First-principles data

C2H5(ads) → CH3CH(ads) + H(ads) on Si-terminated TaSi2(10-12)
functional: RPBE//rev-vdW-DF2
energy barrier for the surface reaction from the adsorbed initial state: 0.81 eV